Task: estimate the r2SCAN+rVV10 result for amorphous SiMgON (33.2 at.% Si, 2.9 at.% Mg, 53 at.% O and 10.9 at.% N) (remark: a learned potential made the glass; this method failed its lab check; its conductivities tend to be low).
Answer: vibrational thermal conductivity at 100 K in the Allen–Feldman model 0.439 W/(m K), vibrational thermal conductivity at 150 K in the Allen–Feldman model 0.640 W/(m K), vibrational thermal conductivity at 200 K in the Allen–Feldman model 0.784 W/(m K), vibrational thermal conductivity at 250 K in the Allen–Feldman model 0.891 W/(m K), vibrational thermal conductivity at 400 K in the Allen–Feldman model 1.08 W/(m K) and vibrational thermal conductivity at 500 K in the Allen–Feldman model 1.15 W/(m K)

Task: estimate the r2SCAN+rVV10 result for amorphous ZrAlSiHfON (20.1 at.% Zr, 9.3 at.% Al, 7.3 at.% Si, 1.9 at.% Hf, 39.3 at.% O and 22.1 at.% N) (remark: a learned potential made the glass; this method failed its lab check; its conductivities tend to be low).
Answer: vibrational thermal conductivity at 100 K in the Allen–Feldman model 0.420 W/(m K), vibrational thermal conductivity at 150 K in the Allen–Feldman model 0.612 W/(m K), vibrational thermal conductivity at 200 K in the Allen–Feldman model 0.755 W/(m K), vibrational thermal conductivity at 250 K in the Allen–Feldman model 0.860 W/(m K), vibrational thermal conductivity at 400 K in the Allen–Feldman model 1.03 W/(m K) and vibrational thermal conductivity at 500 K in the Allen–Feldman model 1.09 W/(m K)

Task: estimate the r2SCAN+rVV10 result for amorphous As8Se92 (remark: a learned potential made the glass; this method failed its lab check; its conductivities tend to be low).
Answer: vibrational thermal conductivity at 100 K in the Allen–Feldman model 0.120 W/(m K), vibrational thermal conductivity at 150 K in the Allen–Feldman model 0.125 W/(m K), vibrational thermal conductivity at 200 K in the Allen–Feldman model 0.127 W/(m K), vibrational thermal conductivity at 250 K in the Allen–Feldman model 0.128 W/(m K), vibrational thermal conductivity at 400 K in the Allen–Feldman model 0.130 W/(m K) and vibrational thermal conductivity at 500 K in the Allen–Feldman model 0.130 W/(m K)

Q: What does r2SCAN+rVV10 give for amorphous HfON (37 at.% Hf, 40.9 at.% O and 22 at.% N) (remark: a learned potential made the glass; this method failed its lab check; its conductivities tend to be low)?
A: The vibrational thermal conductivity at 600 K in the Allen–Feldman model is 0.974 W/(m K).

Task: estimate the r2SCAN+rVV10 result for amorphous Al-Si-Ti-O (cation ratio Al:Si:Ti = 79:16:5) (remark: a learned potential made the glass; this method failed its lab check; its conductivities tend to be low).
Answer: vibrational thermal conductivity at 600 K in the Allen–Feldman model 1.68 W/(m K)

Q: What does r2SCAN+rVV10 give for amorphous Si53Mg47 oxide (remark: a learned potential made the glass; this method failed its lab check; its conductivities tend to be low)?
A: The vibrational thermal conductivity at 600 K in the Allen–Feldman model is 1.27 W/(m K).

Q: What does r2SCAN+rVV10 give for amorphous Ge-S-Se (34 at.% S and 26 at.% Se, balance Ge) (remark: a learned potential made the glass; this method failed its lab check; its conductivities tend to be low)?
A: The vibrational thermal conductivity at 100 K in the Allen–Feldman model is 0.164 W/(m K), the vibrational thermal conductivity at 150 K in the Allen–Feldman model is 0.180 W/(m K), the vibrational thermal conductivity at 200 K in the Allen–Feldman model is 0.187 W/(m K), the vibrational thermal conductivity at 250 K in the Allen–Feldman model is 0.191 W/(m K), the vibrational thermal conductivity at 400 K in the Allen–Feldman model is 0.196 W/(m K) and the vibrational thermal conductivity at 500 K in the Allen–Feldman model is 0.197 W/(m K).

Task: estimate the r2SCAN+rVV10 result for amorphous hafnium niobium oxide (Hf₀.₆₁Nb₀.₃₉O₂.₁₉₅) (remark: a learned potential made the glass; this method failed its lab check; its conductivities tend to be low).
Answer: vibrational thermal conductivity at 600 K in the Allen–Feldman model 0.920 W/(m K)

Q: What does r2SCAN+rVV10 give for amorphous niobium titanium oxide (Nb₀.₅Ti₀.₅O₂.₂₅) (remark: a learned potential made the glass; this method failed its lab check; its conductivities tend to be low)?
A: The vibrational thermal conductivity at 600 K in the Allen–Feldman model is 1.14 W/(m K).

Q: What does r2SCAN+rVV10 give for amorphous Si₀.₄₄₉C₀.₅₅₁:H (31 at.% H, 2.325 g/cc) (remark: a learned potential made the glass; this method failed its lab check; its conductivities tend to be low)?
A: The vibrational thermal conductivity at 600 K in the Allen–Feldman model is 1.21 W/(m K).

Task: estimate the r2SCAN+rVV10 result for amorphous Ge-Se-S-P (27 at.% Se, 22 at.% S and 12 at.% P, balance Ge) (remark: a learned potential made the glass; this method failed its lab check; its conductivities tend to be low).
Answer: vibrational thermal conductivity at 100 K in the Allen–Feldman model 0.176 W/(m K), vibrational thermal conductivity at 150 K in the Allen–Feldman model 0.192 W/(m K), vibrational thermal conductivity at 200 K in the Allen–Feldman model 0.200 W/(m K), vibrational thermal conductivity at 250 K in the Allen–Feldman model 0.203 W/(m K), vibrational thermal conductivity at 400 K in the Allen–Feldman model 0.208 W/(m K) and vibrational thermal conductivity at 500 K in the Allen–Feldman model 0.209 W/(m K)

Task: estimate the r2SCAN+rVV10 result for amorphous zinc germanium gallium oxide (Zn₀.₆₇Ge₀.₂₅Ga₀.₀₈O₁.₂₉) (remark: a learned potential made the glass; this method failed its lab check; its conductivities tend to be low).
Answer: vibrational thermal conductivity at 600 K in the Allen–Feldman model 0.779 W/(m K)

Q: What does r2SCAN+rVV10 give for amorphous Zr55Ta31Nb7Ti7 oxide (remark: a learned potential made the glass; this method failed its lab check; its conductivities tend to be low)?
A: The vibrational thermal conductivity at 100 K in the Allen–Feldman model is 0.429 W/(m K), the vibrational thermal conductivity at 150 K in the Allen–Feldman model is 0.603 W/(m K), the vibrational thermal conductivity at 200 K in the Allen–Feldman model is 0.731 W/(m K), the vibrational thermal conductivity at 250 K in the Allen–Feldman model is 0.824 W/(m K), the vibrational thermal conductivity at 400 K in the Allen–Feldman model is 0.977 W/(m K) and the vibrational thermal conductivity at 500 K in the Allen–Feldman model is 1.03 W/(m K).

Q: What does r2SCAN+rVV10 give for amorphous ITO (In:Sn = 59:41) (remark: a learned potential made the glass; this method failed its lab check; its conductivities tend to be low)?
A: The vibrational thermal conductivity at 100 K in the Allen–Feldman model is 0.441 W/(m K), the vibrational thermal conductivity at 150 K in the Allen–Feldman model is 0.582 W/(m K), the vibrational thermal conductivity at 200 K in the Allen–Feldman model is 0.680 W/(m K), the vibrational thermal conductivity at 250 K in the Allen–Feldman model is 0.749 W/(m K), the vibrational thermal conductivity at 400 K in the Allen–Feldman model is 0.854 W/(m K) and the vibrational thermal conductivity at 500 K in the Allen–Feldman model is 0.885 W/(m K).

Task: estimate the r2SCAN+rVV10 result for amorphous Te-Ge-Ga (25 at.% Ge and 22 at.% Ga, balance Te) (remark: a learned potential made the glass; this method failed its lab check; its conductivities tend to be low).
Answer: vibrational thermal conductivity at 600 K in the Allen–Feldman model 0.165 W/(m K)

Q: What does r2SCAN+rVV10 give for amorphous germanium bismuth aluminum oxide (Ge₀.₇₄Bi₀.₂Al₀.₀₆O₁.₈₇) (remark: a learned potential made the glass; this method failed its lab check; its conductivities tend to be low)?
A: The vibrational thermal conductivity at 600 K in the Allen–Feldman model is 0.561 W/(m K).

Task: estimate the r2SCAN+rVV10 result for amorphous Si-Al-O (cation ratio Si:Al = 79:21) (remark: a learned potential made the glass; this method failed its lab check; its conductivities tend to be low).
Answer: vibrational thermal conductivity at 100 K in the Allen–Feldman model 0.449 W/(m K), vibrational thermal conductivity at 150 K in the Allen–Feldman model 0.631 W/(m K), vibrational thermal conductivity at 200 K in the Allen–Feldman model 0.759 W/(m K), vibrational thermal conductivity at 250 K in the Allen–Feldman model 0.853 W/(m K), vibrational thermal conductivity at 400 K in the Allen–Feldman model 1.02 W/(m K) and vibrational thermal conductivity at 500 K in the Allen–Feldman model 1.08 W/(m K)

Q: What does r2SCAN+rVV10 give for amorphous Hf58Sc23Al19 oxide (remark: a learned potential made the glass; this method failed its lab check; its conductivities tend to be low)?
A: The vibrational thermal conductivity at 100 K in the Allen–Feldman model is 0.393 W/(m K), the vibrational thermal conductivity at 150 K in the Allen–Feldman model is 0.565 W/(m K), the vibrational thermal conductivity at 200 K in the Allen–Feldman model is 0.699 W/(m K), the vibrational thermal conductivity at 250 K in the Allen–Feldman model is 0.797 W/(m K), the vibrational thermal conductivity at 400 K in the Allen–Feldman model is 0.957 W/(m K) and the vibrational thermal conductivity at 500 K in the Allen–Feldman model is 1.01 W/(m K).

Q: What does r2SCAN+rVV10 give for amorphous lanthanum zirconium oxide (La₀.₇₁Zr₀.₂₉O₁.₆₄₅) (remark: a learned potential made the glass; this method failed its lab check; its conductivities tend to be low)?
A: The vibrational thermal conductivity at 100 K in the Allen–Feldman model is 0.426 W/(m K), the vibrational thermal conductivity at 150 K in the Allen–Feldman model is 0.564 W/(m K), the vibrational thermal conductivity at 200 K in the Allen–Feldman model is 0.656 W/(m K), the vibrational thermal conductivity at 250 K in the Allen–Feldman model is 0.717 W/(m K), the vibrational thermal conductivity at 400 K in the Allen–Feldman model is 0.805 W/(m K) and the vibrational thermal conductivity at 500 K in the Allen–Feldman model is 0.830 W/(m K).

Task: estimate the r2SCAN+rVV10 result for amorphous Si₀.₅₈₉C₀.₃₃₃N₀.₀₇₈:H (10 at.% H, 2.502 g/cc) (remark: a learned potential made the glass; this method failed its lab check; its conductivities tend to be low).
Answer: vibrational thermal conductivity at 100 K in the Allen–Feldman model 0.426 W/(m K), vibrational thermal conductivity at 150 K in the Allen–Feldman model 0.638 W/(m K), vibrational thermal conductivity at 200 K in the Allen–Feldman model 0.783 W/(m K), vibrational thermal conductivity at 250 K in the Allen–Feldman model 0.881 W/(m K), vibrational thermal conductivity at 400 K in the Allen–Feldman model 1.03 W/(m K) and vibrational thermal conductivity at 500 K in the Allen–Feldman model 1.08 W/(m K)

Task: estimate the r2SCAN+rVV10 result for amorphous tantalum lutetium hafnium oxide (Ta₀.₄₇Lu₀.₂₇Hf₀.₂₆O₂.₁) (remark: a learned potential made the glass; this method failed its lab check; its conductivities tend to be low).
Answer: vibrational thermal conductivity at 100 K in the Allen–Feldman model 0.362 W/(m K), vibrational thermal conductivity at 150 K in the Allen–Feldman model 0.489 W/(m K), vibrational thermal conductivity at 200 K in the Allen–Feldman model 0.586 W/(m K), vibrational thermal conductivity at 250 K in the Allen–Feldman model 0.658 W/(m K), vibrational thermal conductivity at 400 K in the Allen–Feldman model 0.779 W/(m K) and vibrational thermal conductivity at 500 K in the Allen–Feldman model 0.817 W/(m K)

Q: What does r2SCAN+rVV10 give for amorphous Al49Y29Hf22 oxide (remark: a learned potential made the glass; this method failed its lab check; its conductivities tend to be low)?
A: The vibrational thermal conductivity at 600 K in the Allen–Feldman model is 1.05 W/(m K).

Task: estimate the r2SCAN+rVV10 result for amorphous hafnium tantalum aluminum scandium oxide (Hf₀.₄₄Ta₀.₂₉Al₀.₂₂Sc₀.₀₅O₂.₀₁) (remark: a learned potential made the glass; this method failed its lab check; its conductivities tend to be low).
Answer: vibrational thermal conductivity at 600 K in the Allen–Feldman model 0.955 W/(m K)

Q: What does r2SCAN+rVV10 give for amorphous lanthanum zirconium titanium oxide (La₀.₄Zr₀.₃₁Ti₀.₂₉O₁.₈) (remark: a learned potential made the glass; this method failed its lab check; its conductivities tend to be low)?
A: The vibrational thermal conductivity at 100 K in the Allen–Feldman model is 0.421 W/(m K), the vibrational thermal conductivity at 150 K in the Allen–Feldman model is 0.585 W/(m K), the vibrational thermal conductivity at 200 K in the Allen–Feldman model is 0.704 W/(m K), the vibrational thermal conductivity at 250 K in the Allen–Feldman model is 0.788 W/(m K), the vibrational thermal conductivity at 400 K in the Allen–Feldman model is 0.919 W/(m K) and the vibrational thermal conductivity at 500 K in the Allen–Feldman model is 0.959 W/(m K).

Q: What does r2SCAN+rVV10 give for amorphous Al45Si35Ti13Ba7 oxide (remark: a learned potential made the glass; this method failed its lab check; its conductivities tend to be low)?
A: The vibrational thermal conductivity at 600 K in the Allen–Feldman model is 1.09 W/(m K).

Q: What does r2SCAN+rVV10 give for amorphous zirconium aluminum oxide (Zr₀.₆₆Al₀.₃₄O₁.₈₃) (remark: a learned potential made the glass; this method failed its lab check; its conductivities tend to be low)?
A: The vibrational thermal conductivity at 100 K in the Allen–Feldman model is 0.489 W/(m K), the vibrational thermal conductivity at 150 K in the Allen–Feldman model is 0.718 W/(m K), the vibrational thermal conductivity at 200 K in the Allen–Feldman model is 0.888 W/(m K), the vibrational thermal conductivity at 250 K in the Allen–Feldman model is 1.01 W/(m K), the vibrational thermal conductivity at 400 K in the Allen–Feldman model is 1.21 W/(m K) and the vibrational thermal conductivity at 500 K in the Allen–Feldman model is 1.27 W/(m K).

Q: What does r2SCAN+rVV10 give for amorphous tin gallium oxide (Sn₀.₆₅Ga₀.₃₅O₁.₈₂₅) (remark: a learned potential made the glass; this method failed its lab check; its conductivities tend to be low)?
A: The vibrational thermal conductivity at 100 K in the Allen–Feldman model is 0.442 W/(m K), the vibrational thermal conductivity at 150 K in the Allen–Feldman model is 0.598 W/(m K), the vibrational thermal conductivity at 200 K in the Allen–Feldman model is 0.706 W/(m K), the vibrational thermal conductivity at 250 K in the Allen–Feldman model is 0.782 W/(m K), the vibrational thermal conductivity at 400 K in the Allen–Feldman model is 0.903 W/(m K) and the vibrational thermal conductivity at 500 K in the Allen–Feldman model is 0.940 W/(m K).

Task: estimate the r2SCAN+rVV10 result for amorphous HfLuAlON (32.8 at.% Hf, 4.7 at.% Lu, 2 at.% Al, 30.3 at.% O and 30.3 at.% N) (remark: a learned potential made the glass; this method failed its lab check; its conductivities tend to be low).
Answer: vibrational thermal conductivity at 600 K in the Allen–Feldman model 0.922 W/(m K)

Task: estimate the r2SCAN+rVV10 result for amorphous Ge38Te62 (remark: a learned potential made the glass; this method failed its lab check; its conductivities tend to be low).
Answer: vibrational thermal conductivity at 600 K in the Allen–Feldman model 0.145 W/(m K)

Task: estimate the r2SCAN+rVV10 result for amorphous lanthanum zirconium tantalum oxide (La₀.₅₃Zr₀.₄Ta₀.₀₇O₁.₇₇) (remark: a learned potential made the glass; this method failed its lab check; its conductivities tend to be low).
Answer: vibrational thermal conductivity at 600 K in the Allen–Feldman model 0.890 W/(m K)

Q: What does r2SCAN+rVV10 give for amorphous B45N40H15 at 2.411 g/cm³ (remark: a learned potential made the glass; this method failed its lab check; its conductivities tend to be low)?
A: The vibrational thermal conductivity at 100 K in the Allen–Feldman model is 0.414 W/(m K), the vibrational thermal conductivity at 150 K in the Allen–Feldman model is 0.729 W/(m K), the vibrational thermal conductivity at 200 K in the Allen–Feldman model is 1.03 W/(m K), the vibrational thermal conductivity at 250 K in the Allen–Feldman model is 1.30 W/(m K), the vibrational thermal conductivity at 400 K in the Allen–Feldman model is 1.86 W/(m K) and the vibrational thermal conductivity at 500 K in the Allen–Feldman model is 2.09 W/(m K).

Task: estimate the r2SCAN+rVV10 result for amorphous zirconium bismuth lead oxide (Zr₀.₅Bi₀.₃Pb₀.₂O₁.₆₅) (remark: a learned potential made the glass; this method failed its lab check; its conductivities tend to be low).
Answer: vibrational thermal conductivity at 600 K in the Allen–Feldman model 0.661 W/(m K)